{"compound": "YAl3Hf2N4", "space_group": "Cm", "method": "r²SCAN+D3(BJ)", "mean distance from Al to its 3 nearest neighbours [Å]": 2.074, "mean distance from Y to its 3 nearest neighbours [Å]": 2.345}